Sb3ZnZr2 (P-4m2); r2SCAN; density of states at the Fermi energy 0.47 per eV per atom